Q: What does PBEsol + non-self-consistent spin-orbit coupling on rescaled r2SCAN geometries give for a free-standing (112) slab, 1.09 nm thick, of TaP [#109] (Ta-terminated upper face, dissimilar lower face, 10 atomic layers, I ∥ [11-1] at 300 K) (remark: not checked against measurements; functionals differ widely on its moments)?
A: The ballistic conductance per width is 2.25 G₀/nm, the ballistic conductance per cross-sectional area is 0.162 ×10¹⁵ S/m², the ratio to the bulk's ballistic conductance per area is 6.86 and the ratio to the bulk's conductivity (at the same constant relaxation time) is 3.92.

Task: estimate the BEEF-vdW on rescaled rev-vdW-DF2 geometries result for Si_Ta defect at a depth of 3.3 Å in N-terminated ε-TaN(10-11) (remark: the same calculation in rev-vdW-DF2 missed its lab check on pure metals).
Answer: substitution energy (Si taken from solid Si, Ta returned to solid Ta) 2.56 eV

Task: estimate the rev-vdW-DF2 result for CuO(hfac) on Cu(111) (hfac: hexafluoroacetylacetonate) (remark: this method missed its lab check).
Answer: formation energy (against Cu(s), H2O(g), CH4(g), HF(g) and H2(g)) 10.09 eV

Q: What does harmonic transition-state theory on optB88-vdW//rev-vdW-DF2 give for the dissociation of adsorbed CH3N(CH3)CH2CH2NCH3 into adsorbed CH3NCH2CHN(CH3)CH3 and H on the Ni/Si-terminated NiSi(111) surface (remark: the same calculation in rev-vdW-DF2 missed its lab check on barriers)?
A: The log10 of the forward rate constant in s⁻¹ (200 °C) is -0.7, the log10 of the forward rate constant in s⁻¹ (300 °C) is 1.6, the log10 of the forward rate constant in s⁻¹ (400 °C) is 3.3 and the log10 of the backward rate constant in s⁻¹ (300 °C, per site at unit coverages) is -2.6.

Task: estimate the RPBE ΔSCF on r2SCAN+rVV10 geometries result for a surface Ti atom (bonded to 5 N, and to N of the adsorbate; level with the adsorbate-free surface's top heavy atom; one of 2 alike) beside the adsorbed product of the step SiMe2(NMe2)2 → SiMe2(NMe2)* + NMe2* on pristine TiN(100) (surface coverage 0.86 nm⁻²) (remark: its lab check passed, but had no case like this; its calibration, in a metal, may not carry over; the product may have lower forms).
Answer: core-level Ti 2p3/2 binding energy (from the Fermi level, calibrated to one measured line) 454.96 eV

Q: What does ωB97M-V/SMD//B3LYP-D4 with no outer waters give for the reaction [TiCl3(OH)(H2O)2] (distorted octahedral, S = 0) → [TiCl3(OH)(H2O)] (trigonal bipyramidal, S = 0) in water (any H2O consumed or released counted as liquid water) (remark: not checked against measurements)?
A: The standard Gibbs energy change at 25 °C is 23.4 kJ/mol.

Task: estimate the binary-encounter-Bethe (BEB) theory on Hartree-Fock orbitals with an ωB97M-V threshold result for gaseous Zn(CH2tBu)Cl (name: chloro(neopentyl)zinc) (remark: not checked against measurements).
Answer: peak total electron-impact ionization cross section 18.7 Å² and electron energy at the peak of the ionization cross section 76 eV

Q: What does harmonic transition-state theory on r2SCAN+rVV10//rev-vdW-DF2 give for dissociation of adsorbed cyclo[CH2CH2CH2CH2CH2CH2CH2CH2] into cyclo[CH2CH2CH2CH2CH2CH2CH2CH]* and H* on Rh(111) (remark: the same calculation in rev-vdW-DF2 missed its lab check on barriers; the slab's lower magnetic state isn't used)?
A: The log10 of the forward rate constant in s⁻¹ (200 °C) is 7.1, the log10 of the forward rate constant in s⁻¹ (300 °C) is 8.2, the log10 of the forward rate constant in s⁻¹ (400 °C) is 8.9, the log10 of the backward rate constant in s⁻¹ (300 °C, per site at unit coverages) is 7.2 and the log10 of the reaction probability per collision from the gas (300 °C) is 0.0.

Task: estimate the RPBE on r2SCAN geometries result for Al substituting for Ta in amorphous TaC (mean of the per-site values) (remark: not checked against measurements; a learned potential made the glass; some hops don't start from their lowest state; some hops end in hardly any well; sites were chosen for an easy hop of the host's atom).
Answer: barrier to hop into a neighbouring Ta vacancy 0.25 eV

Task: estimate the rev-vdW-DF2//r2SCAN+rVV10 result for HfCl4 adsorbed on a full inhibitor layer of butylphosphonic acid (bound by BuPO3H2 + OH* → PC4H10O3* + H2O; 5.6 per nm²), less one molecule per cell, on Cu2O(100) with a bridging OH density of 5.6 nm⁻², as a model of the native oxide on Cu (lateral cell area: 1.43 nm²) (remark: not checked against measurements; the adsorbed precursor has a lower state, perhaps behind a barrier; the reference layer relaxed to a lower form).
Answer: molecular adsorption energy (negative if bound) -0.44 eV

Q: What does r2SCAN+rVV10 give for one Pd atom on a free-standing 1H-MoS2 sheet with a MoS3 vacancy complex cut from the top side, three S neighbours of the missing Mo being absent (adatom arriving from the upper side, at its relaxed position)?
A: The Bader charge of Pd is 0.02 e, the Hirshfeld moment of Pd is 0.08 μB, the net spin moment is 2 μB, the shortest Pd-S distance is 2.30 Å and the shortest Pd-Mo distance is 2.92 Å.

Q: What does HSE06 on r2SCAN geometries give for an O atom (bonded to 1 Ga and 3 Zn; 2.66 Å from the defect) at an O vacancy (charge +2; the missing O was bonded to 2 Ga and 3 Zn; nearest metals Zn at 2.1 Å, Ga at 2.2 Å, Zn at 2.4 Å, Zn at 2.4 Å and Ga at 2.8 Å) in low-density amorphous structure of InGaZnO4 at 5.53 grams per cubic centimetre (remark: such values missed their lab check; a learned potential made the glass; includes a lasting rearrangement of the glass)?
A: The quadrupole coupling C_Q of ¹⁷O is -2.72 MHz.